Computed values

Within DFT-r2SCAN, V(Al) (q = 0) in Ti-Co-Al compound TiCoAl2 in #123 (relative to the pure elements, supercell of 32 atoms) is found to have a formation energy of 3.42 eV. A neutral Y vacancy in Y2Ni4ZnAs3 in P-4m2 (30-atom cell, from the pure elements) was studied in PET-OMat-S (machine-learned potential), where its formation energy equals 3.84 eV. Te(Pb) (q = 0) in lead cadmium tin telluride PbCdSn2Te4 in #10 (relative to the pure elements, supercell of 32 atoms) was studied in optB86b-vdW (remark: doubtful: it includes the strain energy of another functional's geometry), where its formation energy equals 1.22 eV. Within DFT-r2SCAN, a neutral Au vacancy in IrAu2Zn5 in C2/m (32-atom cell, from the pure elements) is found to have a formation energy of 0.43 eV. A neutral Mn vacancy in MnZn2O3 in Cc (36-atom cell, from the pure elements) was studied in DFT-PBEsol (remark: doubtful: it relaxed to a cell whose proportions differ from the given one's by over 8%), where its formation energy equals 2.43 eV. Zr(Sc) (q = 0) in scandium zirconium sulfide Sc6ZrS8 in #225 (relative to the pure elements, supercell of 30 atoms) was studied in DFT-r2SCAN, where its formation energy equals 1.02 eV. Within BEEF-vdW, V(Hf) (q = 0) (next to 8 Cu, 4 Ga and 2 Hf) in Hf-Cu-Ga compound Hf2Cu3Ga in #69 (relative to the pure elements, supercell of 36 atoms) (remark: doubtful: it includes the strain energy of another functional's geometry) is found to have a formation energy of 2.10 eV. Within DFT (LDA), a neutral Ga vacancy in Ag9Ga2Sn in P4/mmm (24-atom cell, from the pure elements) (remark: doubtful: it includes the strain energy of another functional's geometry) is found to have a formation energy of 1.24 eV. V(Ag) (q = 0) (4-fold site) in Ba-Mg-Ag-Zn compound BaMg2Ag4Zn in #166 (relative to the pure elements, supercell of 32 atoms) was studied in DFT-HSE06 (remark: doubtful: it includes the strain energy of another functional's geometry), where its formation energy equals 0.29 eV. Within DFT-r2SCAN, a neutral O vacancy (site 5 of 6) in Bi4V2O11 in P-1 (34-atom cell, from the pure elements) is found to have a formation energy of 3.72 eV. Cs(i) (q = 0) in cesium telluride Cs2Te3 in #71 (supercell of 35 atoms, under cesium-rich conditions) was studied in r2SCAN+rVV10 (remark: doubtful: it includes the strain energy of another functional's geometry), where its formation energy equals 0.14 eV. V(Cu) (q = 0) (site 2 of 2) in La-Pd-Cu compound LaPd6Cu6 in #12 (relative to the pure elements, supercell of 26 atoms) was studied in DFT-HSE06 (remark: doubtful: it includes the strain energy of another functional's geometry), where its formation energy equals 1.09 eV. V(Si) (q = 0) (8-fold site) in zirconium silicide Zr5Si4 in #193 (supercell of 36 atoms, under silicon-rich conditions) was studied in r2SCAN+D3(BJ)-ATM, where its formation energy equals 1.08 eV. Within r2SCAN+rVV10, a neutral W-on-Mn antisite in VWMoMn in F-43m (32-atom cell, from the pure elements) (remark: doubtful: the cells may be in different spin or electronic states, so their differences needn't come from the stated change) is found to have a formation energy of -0.52 eV. Within DFT (LDA), V(Si) (q = 0) (site 6 of 7) in ordered Ge0.125Si0.875 in #31 (supercell of 32 atoms, under silicon-rich conditions) (remark: doubtful: it includes the strain energy of another functional's geometry) is found to have a formation energy of 3.41 eV. H(i) (q = 0) in Ca-Pd-In compound CaPdIn in #157 (relative to the pure elements, supercell of 27 atoms) was studied in MACE-MPA-0 (machine-learned potential), where its formation energy equals -0.26 eV. Within DFT (LDA), a neutral Se-on-Pb antisite (site 3 of 4) in Pb7Se6Te in R-3m (42-atom cell, from the pure elements) (remark: doubtful: it includes the strain energy of another functional's geometry) is found to have a formation energy of 2.74 eV. A neutral Si-on-C antisite (next to 1 C) in SiC in Amm2 (48-atom cell, C-rich) was studied in PET-OMat-S (machine-learned potential), where its formation energy equals 0.68 eV. Te(Cd) (q = 0) in magnesium cadmium mercury telluride Mg2Cd2HgTe5 in #5 (relative to the pure elements, supercell of 30 atoms) was studied in DFT-HSE06 (remark: doubtful: it includes the strain energy of another functional's geometry), where its formation energy equals 2.61 eV. Within OFR2, a neutral F vacancy in BaSrCu2S2F2 in P4mm (32-atom cell, from the pure elements) (remark: doubtful: it includes the strain energy of another functional's geometry) is found to have a formation energy of 6.22 eV. Pd(i) (q = 0) in Pd-Ag compound PdAg15 in #187 (supercell of 32 atoms, under silver-rich conditions) was studied in DFT (LDA) (remark: doubtful: it includes the strain energy of another functional's geometry), where its formation energy equals 1.88 eV. Within DFT-HSE06, O(i) (q = 0) in alpha-UH2O4 (relative to the pure elements, supercell of 56 atoms) (remark: doubtful: it includes the strain energy of another functional's geometry) is found to have a formation energy of 1.55 eV. Within r2SCAN+rVV10, V(Co) (q = 0) in HCoO2 in #166 (relative to the pure elements, supercell of 64 atoms) (remark: doubtful: the cell's symmetry or starting geometry may have kept it from a lower structure) is found to have a formation energy of 4.97 eV. Within AM05, H(i) (q = 0) in manganese rhodium selenide MnRh5Se8 in #119 (relative to the pure elements, supercell of 28 atoms) (remark: doubtful: it includes the strain energy of another functional's geometry) is found to have a formation energy of -0.43 eV.